CsI5 in Cmcm by r²SCAN+rVV10 → calculated band gap 1.23 eV
MnNaRb2I6 in R-3m by HSE06 → calculated band gap 0.00 eV
PoO(SeO3) in Ima2 by HSE06 → calculated band gap 4.25 eV
BiGa2CrO6 in C2/c by HSE06 → calculated band gap 3.70 eV
GaCa2Ge2 in P4/mbm by r²SCAN → calculated band gap 0.00 eV
Ca2Br3Cl in P-3m1 by HSE06 → calculated band gap 5.95 eV
fully lithiated graphite (LiC6) by r²SCAN → calculated band gap 0.00 eV [observed: band gap 0 eV (a metal, no gap)]
TaSr2O3N in Cmcm by HSE06 → calculated band gap 2.00 eV